First-principles data

monoclinic Ba3TaSe6 (space group C2/m) / r2SCAN meta-GGA / d_avg (Se site to first-shell neighbours): 2.572 Å
monoclinic ZrNbSn2Se8 (space group Pm) / r²SCAN+D3(BJ) / d_avg (Se site to first-shell neighbours): 2.686 Å
monoclinic C4H8N2Se4 (space group C2/m) / r²SCAN+D3(BJ) / d_avg (Se site to first-shell neighbours): 1.842 Å
Sr2CaIrSe6 (space group P21/c) / r2SCAN meta-GGA / d_avg (Se site to first-shell neighbours): 2.535 Å